First-principles data

With optB86b-vdW, we obtain for HgGaAlTe₂SSe [P1, #1] (remark: doubtful) an electron effective mass of 0.18 m_e.
Calculations on RuPdZn₂ [P4/mmm, #123] with MS-B86bl yield a formation energy of -0.2 eV/atom.
Calculations on InAl2N3 [P3m1] (at 1.5 GPa) with PBEsol yield a lowest optical phonon at the zone centre (negative if imaginary) of 105.0 cm⁻¹, a mean lattice thermal conductivity at 300 K of 82.23 W/(m K), a lattice thermal conductivity across the c axis at 300 K of 101.9 W/(m K), a lattice thermal conductivity along the c axis at 300 K of 42.96 W/(m K) and a mean lattice thermal conductivity at 300 K with a single isotope of each element of 82.73 W/(m K).
Calculations on SrMgPdGe₂ [I4̄m2, #119] (+3% [100]/[001] shear strain) with SCAN yield a density of states within about 0.2 eV of the Fermi level of 0.321 states/eV per atom.
Calculations on ScY₂LuO₆ [P3m1, #156] with MACE-MPA-0 (machine-learned potential) yield a volume of 13 Å³/atom.
With PET-OMAD-S (machine-learned potential), we obtain for In2GaAlP4 [Amm2] a formation energy of -0.3 eV/atom.
With PBEsol, we obtain for Li₂ZnGeTe₄ [I4̄2m, #121] (remark: without LO-TO splitting) a highest zone-center phonon of 351 cm-1.
With MACE-MPA-0 (machine-learned potential), we obtain for Pt₄GaSi [P4/mmm, #123] a formation energy of -0.6 eV/atom.
In experiments on Al0.5Ga0.5As (alloy, F-43m) at ambient pressure, the thermal conductivity is 11 W/(m K) (alloy). Calculations on CuAu-ordered GaAlAs2 [P-4m2] (at 4 GPa) with PBEsol (remark: doubtful: two programs disagree under PBEsol) yield a lattice thermal conductivity along the c axis at 300 K of 37.15 W/(m K).
With PBEsol, we obtain for SrMo₂Si₂C [P4/mmm, #123] a theoretical band gap of 0.0 eV.
Experiment gives CaO (NaCl type, Fm-3m) a smallest direct gap of 6.88 eV (single crystal, 2 K, direct gap at X point). With PBEsol, we obtain for quicklime (CaO) [P6₃/mmc, #194] a theoretical smallest direct gap of 3.103 eV.
When Pd2Al3 (P-3m1) is measured, the density is 6.132 g/cm³ (X-ray) and a = 4.21, c = 5.15 Å. Calculations on delta-Pd2Al3 [P-3m1] with r2SCAN yield a density of 6.139 g/cm³, a mean distance to the nearest neighbour of 2.536 Å, a lattice constant a of 4.211 Å, a lattice constant c of 5.175 Å and a mean distance from the Al site to its first shell of neighbours of 2.750 Å.
Calculations on IrCoSi₂ [Pmn2₁, #31] with PET-OMat-S (machine-learned potential) yield a bulk modulus of 196 GPa.
With HSEsol, we obtain for ordered Hf₀.₅Zr₀.₂₅Ti₀.₂₅O₂ [Cmm2, #35] (+1.2% (001) biaxial strain) a theoretical smallest direct gap of 4.333 eV, an energy relative to the unstrained cell of 4.143 meV/atom and a mean in-plane stress, positive in tension of 4.602 GPa.
With PBEsol, we obtain for Pb₂MgSSe₂ [Imm2, #44] a lattice constant a of 4.069 Å, a lattice constant b of 5.895 Å, a lattice constant c of 12.44 Å, a density of 6.997 g/cm³ and a mean distance to the nearest neighbour of 2.817 Å.
Calculations on YRh [P6₃/mmc, #194] with r2SCAN yield a density of states within about 0.2 eV of the Fermi level of 0.425 states/eV per atom, a mean Fermi velocity of 4.571 10⁵ m/s, a Drude plasma energy (mean over directions) of 3.587 eV, a Drude plasma energy (in the basal plane) of 3.493 eV, a Drude plasma energy (along c) of 3.769 eV and a resistivity times mean free path, ρλ (mean over directions) of 19.75 10⁻¹⁶ Ω m².
With PBEsol, we obtain for TaWSi₂ [Amm2, #38] a bulk modulus of 219 GPa.
With r2SCAN+SOC, we obtain for Mg₃La₃Sc₃CdIn₂ [Imm2, #44] (remark: doubtful: it includes the strain energy of another functional's geometry) an energy of mixing from MgLaScIn and MgLaScCd in the F-43m structure of -3.084 meV/atom.
With r2SCAN, we obtain for MgCuSi [P4/nmm, #129] a formation energy of -0.2 eV/atom.
With PET-OMat-S (machine-learned potential), we obtain for KMg₂Cd₂Sb₃ [R3̄m, #166] a bulk modulus of 26 GPa.
Calculations on RbCdAsBr3Cl3 [P1] with r2SCAN yield an electron effective mass of 1.34 m_e.
With r2SCAN, we obtain for KInRuH₆ [P312, #149] a volume of 13 Å³/atom.
With HSE06+D3(BJ), we obtain for WHfS4 [P-6m2] a density of states within about 0.2 eV of the Fermi level of 0.153 states/eV per atom.
Calculations on LaAuSO₂ [P2₁, #4] with PBEsol+SOC yield a theoretical smallest direct gap of 1.309 eV.